## monoclinic Al3Ga3P2As4 [No. 8]
PET-OMat-S (machine-learned potential) results
shear modulus (Hill average): 41.76 GPa
Young's modulus (Hill average): 104.0 GPa
Poisson's ratio (Hill average): 0.244
Vickers hardness (empirical estimate): 6.306 GPa
longitudinal speed of sound in a polycrystal: 5.572 km/s
transverse speed of sound in a polycrystal: 3.240 km/s

## orthorhombic Co4HfTaSi4 [No. 65]
PET-OMat-S (machine-learned potential) results
lowest optical phonon at the zone centre (negative if imaginary): 53.38 cm⁻¹

## rhombohedral PtNi2Cu4 [No. 160]
PET-OMat-S (machine-learned potential) results
elastic constant C44: 54.15 GPa

## tetragonal CdHgSnTe4 [No. 82]
GGA-PBEsol results
volume: 33.5 Å³/atom

## hexagonal ThGa2 [No. 191], biaxial ε_∥ = +1.5%, (0001) plane
PET-OMat-S (machine-learned potential) results
lowest optical phonon at the zone centre (negative if imaginary): 27.91 cm⁻¹

## tetragonal zinc chromite [No. 141], biaxial ε_∥ = +0.75%, (001) plane
GGA-PBEsol results
mean electron effective mass: 0.88 m_e

## 2H-copper indium oxide [No. 194]
GW (G0W0@PBE) results
calculated smallest direct gap: 1.651 eV

## tetragonal Sr2ScS3F [No. 107], at 4.5 GPa
GGA-PBE results
change in volume: -6.960 %